Computed values

Within GGA-PBEsol, cubic LiCu₂Ge (Fm3̄m, #225) (cell and coordinates from the r²SCAN meta-GGA) is found to have a ⟨vF⟩ of 11.0 ×10⁵ m/s.
Within r²SCAN+rVV10, the reaction HF(g) → HF(surface, split or whole) on initially clean (101̄0) facet of wurtzite-phase ZnO with HF adsorbed to an areal density of 8.9 × 10¹⁴ cm⁻² (surface unit cell of 1.34 nm²) (remark: not checked against measurements; a rebuilt layer, which a real surface needn't reach) is found to have an average reaction energy from zero to this coverage of -1.44 eV and a ΔEr averaged over the coverage interval starting at 6.0 nm⁻² and ending at this coverage of -1.15 eV.
Si-N bond scission by aqueous HCl in Si(NHSiH₃)₂(OH)-NHSiH₃ (a model cluster for Si3N4) (with 3 additional explicit waters, etchant as a preformed complex at 1 M, direct adduct-free alternative to the lowest pathway located) was studied in r²SCAN-D4/SMD//B3LYP-D4 (remark: this method missed its lab check; ωB97M-V's Si-N barriers are far below those from measured etch rates), where its Δ‡G at 25 °C (greatest increase from the reactants or any preceding local minimum) equals 55.6 kJ/mol.
Within r²SCAN, an O atom (bonded to 2 In and 2 Zn; 3.56 Å from the defect) at interstitial H (charge +1; as a hydroxyl; nearest metals Zn at 2.4 Å, Zn at 2.5 Å, Zn at 2.6 Å, Ga at 2.6 Å and In at 2.6 Å) in amorphous InGaZnO4 (cooled at 270 K/ps) (remark: such values missed their lab check; a learned potential made the glass) is found to have a ¹⁷O quadrupolar coupling constant C_Q of 1.93 MHz and an electric-field-gradient (EFG) asymmetry η of 0.57.
Within r²SCAN on HSE06 geometries, a Cl dopant on a N site in wurtzite aluminium nitride (P6₃mc, #186) (charge +1, spin 1/2, about Cs symmetry, nucleus: N with 4 Al at 1.85 to 1.90 Å, 3.21 Å from the atom with the most spin) (remark: in a test radical the isotropic part was over 25% off the all-electron value) is found to have an a_iso(¹⁴N) of 33.0 MHz and a dipolar hyperfine coupling T of ¹⁴N (A∥ = A_iso + 2T) of 2.43 MHz.
the CoO(OH) + OH dissociation channel of the isolated CoO(OH)₂ molecule was studied in CCSD(T)//ωB97X-D3(BJ) (remark: not checked against measurements; some of this molecule's thresholds have a large triples correction), where its D_0 equals 2.42 eV.
Within r²SCAN ΔSCF on r²SCAN+rVV10 geometries, a surface Ga atom (bonded to 3 N, and to N of the adsorbate; 0.1 Å below the adsorbate-free surface's top heavy atom) beside reacted SiMe3(NMe2) (split into C4H12NSi (on Ga and N) and CH3 (on Ga)) on bare GaN(101̄0) surface (surface concentration Γ = 1.01 nm⁻²) (remark: its lab check passed, but had no case like this; its calibration, in a metal, may not carry over; other products may be lower) is found to have a Ga 2p3/2 core-electron binding energy (CEBE) from the adsorbate-free substrate's vacuum level on a scale anchored to one measured line of 1121.74 eV.
the Nb–Te pair (neutral atoms, isolated) (lowest electronic state found, head-on collision, vs. center-of-mass energy) was studied in scalar-relativistic MP2 (remark: not checked against measurements), where its r_min at 1000 eV equals 0.706 angstrom and its r_min at 3000 eV equals 0.503 angstrom.
monoclinic AuAl (P2₁/m, #11) (Au-rich by 0.2 at.%, β = 92°) was studied in RPBE + transition-state theory with r²SCAN vibrations (remark: the same calculation in r2SCAN missed its lab check on diffusion in compounds; a lower path may exist), where its Arrhenius activation energy at 300 °C of the net-transport (not tracer) diffusivity of Al (across (001)) equals 0.92 eV, its log10 of the net-transport (not tracer) diffusivity of Al in cm²/s at 100 °C (across (001)) equals -15.2, its log10 of the net-transport (not tracer) diffusivity of Al in cm²/s at 300 °C (across (001)) equals -10.8 and its log10 of the net-transport (not tracer) diffusivity of Al in cm²/s at 400 °C (across (001)) equals -9.6.
Within rev-vdW-DF2, SiF3 adsorbed on Rh(211) (remark: this method missed its lab check) is found to have an E_f [HF(g)/SiH₄(g)/H₂(g) reference] of -5.03 eV.
Within r²SCAN+rVV10, the etch step (*Ge)2(*SiF)SiF + HF(g) → (*Ge)2SiF2 + *SiHF (HF breaking the Si-Si dimer bond; Ge in place of two of the site's Si neighbours) on Si(100)-(2×1) surface with every surface dimer terminated by one F per atom (surface unit cell of 1.18 nm²) is found to have a r(Si-F) at the TS, bond formed of 1.96 angstrom, a r(Si-H) at the TS, bond formed of 2.10 angstrom, a fluorine-hydrogen distance in the transition-state geometry, for the bond that breaks of 1.01 angstrom, a Si···Si separation in the transition state, a bond that is broken of 2.96 angstrom and a lower-bound estimate of the imaginary harmonic frequency at the transition state of 386 cm^-1.
Within GGA-PBEsol, the band of the bend of OH bonded to Si (mixed with the Si-O stretch of OH bonded to Si; 6 modes per cell) at the reacting site after the step O-H* + MoOCl4 → O-MoOCl3* + HCl on α-cristobalite SiO2(101) with 4.9 single silanols per nm² (1.6 nm² cell) (remark: such values missed their lab check in r2SCAN+rVV10; the product may have lower forms) is found to have a harmonic band position averaged over modes with intensities as weights of 888 cm^-1.
Within HSE06 on r²SCAN geometries, a Zn atom (neighbours O at 1.95, 1.95, 1.96 and 1.97 Å; H at 1.94 Å; nearest metal Ga at 3.07 Å; 1.94 Å from the defect) at interstitial H (charge 0; as H on metal; nearest metals Zn at 1.9 Å, Ga at 2.7 Å, Ga at 3.0 Å, Ga at 3.2 Å and Zn at 3.4 Å) in amorphous In-Ga-Zn-O (In:Ga:Zn = 1:2:1) (remark: a learned potential made the glass; the structure isn't a minimum in HSE06; the isotropic part lacks core polarization; this form is never the stable one in HSE06) is found to have a contact hyperfine coupling to the Zn-67 nucleus of -35.9 MHz, a ⁶⁷Zn HFC tensor principal value of least magnitude of -26.4 MHz, an intermediate-magnitude ⁶⁷Zn A-tensor principal component of -37.8 MHz and a largest-magnitude principal value of the ⁶⁷Zn hyperfine tensor of -43.4 MHz.
one H2O inserted into the amorphous In₂O₃ network as either an intact molecule or a pair of hydroxyls (at a site beside a void where it rests at charge 0 as two hydroxyls, with O bonded to In at 2.16 Å, In at 2.29 Å, In at 2.31 Å, and O bonded to In at 2.12 Å, In at 2.24 Å, In at 2.63 Å, Fermi level at the conduction band minimum, against water vapour) was studied in DD-PBE0 (remark: a learned potential made the glass; not checked against measurements, and a related check on crystals missed; without dispersion; one site in one model), where its formation energy at charge 0 equals -1.48 eV.
monoclinic Nb₂Se (C2/m, #12) (crystal structure from r²SCAN, cell edges b, c, a in order of increasing length) was studied in LAK, where its resistivity scaling figure of merit ρλ (constant-λ approximation, from orientation-averaged σ) equals 25.7 ×10⁻¹⁶ Ω m².
the dissociation of an adsorbed C6 chain into 2 adsorbed CCC fragments on the Mo(321) surface (chain-C6: a chain of bare carbon atoms) was studied in harmonic transition-state theory on optB88-vdW//rev-vdW-DF2 (remark: the same calculation in rev-vdW-DF2 missed its lab check on barriers), where its log10 of the rate constant of the forward reaction in s⁻¹ at 200 °C equals 3.7, its log10 of the rate constant of the forward reaction in s⁻¹ at 300 °C equals 5.4, its log10 of the rate constant of the forward reaction in s⁻¹ at 400 °C equals 6.6 and its log10 of the site-normalized backward rate constant in s⁻¹ at unit coverages, 300 °C equals 1.8.
Within r²SCAN+SOC + Boltzmann transport with a constant mean free path, Ni2SnP (Pnma) (r2SCAN structure, axes b < c < a) (remark: not checked against measurements) is found to have a transverse orbital magnetoresistance Δρ/ρ at Bλ = 100 T nm (averaged over three axes) of 3.1 %, a transverse orbital magnetoresistance Δρ/ρ at Bλ = 1000 T nm (averaged over three axes) of 54 %, an orbital contribution to the longitudinal magnetoresistance at Bλ = 100 T nm, averaged over x, y and z of 1.2 % and an orbital contribution to the longitudinal magnetoresistance at Bλ = 1000 T nm, averaged over x, y and z of 13 %.
Within RPBE//rev-vdW-DF2, CH₃C(CH)N(ads) → CH₃CCH(ads) + N(ads) on Si-terminated Mo₃Si(110) is found to have an activation energy (Ea) relative to the adsorbed reactant state of 1.40 eV.
The reaction Al* + 3 F* + 3 Hhfac(g) → Al vacancy + Al(hfac)3(g) + 3 HF(g) at a top Al atom (originally bonded to 3 F and 3 O) on fluorine-passivated α-Al₂O₃(0001) with 10.2 fluorine atoms per nm² (reconstructed surface, 1.37 nm² cell) was studied in ωB97M-V//r²SCAN+rVV10 (remark: r2SCAN+rVV10 missed its lab check on which materials etch; the starting site has a lower form; the surface has many rebuilt forms, and lower ones may exist), where its overall reaction energy per atom removed equals 2.99 eV.
Within LDA, rutile TiO2 with 2 Al for Ti and 1 O vacancy in 16 formula units (lowest arrangement found, (101) film strained 50% of the way to the lattice of IrO2, space group Cm, the ideal rutile cell's axes, single domain at 0 K and fixed strain) (remark: the same calculation in r2SCAN+rVV10 missed its lab check; the rutile cell can't hold a distortion that may lower it; functionals give different space groups; for one orientation of the dopants; the cell is polar, so this may be a frozen ferroelectric's response; r2SCAN+rVV10 missed a lab check of how strain shifts anatase's soft mode; undoped rutile TiO2 comes out much too soft) is found to have a change in out-of-plane polarization from 0 to 1 MV/cm, for the softer sign of the field of 15.30 μC/cm² and a stored energy density at an out-of-plane field of 1 MV/cm in the softer direction of 6.21 J/cm³.
gaseous AlH(NHMe)⁺ (singlet, cation of: hydrido(methylamido)aluminium) was studied in ωB97X-D3(BJ), where its center-to-ligand Al-H separation equals 1.544 angstrom, its Al-N internuclear distance equals 1.710 angstrom and its hydrogen–aluminum–nitrogen angle equals 178 °.
Within harmonic transition-state theory on optB88-vdW//rev-vdW-DF2, the reaction SiClCH2CHCH2* → CH2CHCH2* + SiCl* on Co/Si-terminated CoSi(100) (remark: the same calculation in rev-vdW-DF2 missed its lab check on barriers) is found to have a log10 of the rate constant of the forward reaction in s⁻¹ at 200 °C of 2.8, a log10 of the rate constant of the forward reaction in s⁻¹ at 300 °C of 4.6, a log10 of the rate constant of the forward reaction in s⁻¹ at 400 °C of 5.8 and a log10 of the site-normalized backward rate constant in s⁻¹ at unit coverages, 300 °C of 6.3.
Within rev-vdW-DF2//r²SCAN+rVV10, (ethylcyclopentadienyl)(pyrrolyl)ruthenium adsorbed on a full inhibitor layer of (dimethylamino)trimethylsilane (bound by SiMe3(NMe2) → SiC5H14N* + ½ H2; 1.9 per nm²) on clean Ru(0001) (1.57 nm² surface unit cell) (remark: not checked against measurements) is found to have an energy change on adsorption of the intact molecule (negative if bound) of -0.59 eV.
ion-pair production in the gas phase (e + ReO₂F → ReOF⁺ + O⁻ + e) was studied in ωB97M-V//ωB97X-D3(BJ) (remark: not checked against measurements), where its thermochemical onset at 0 K equals 14.52 eV.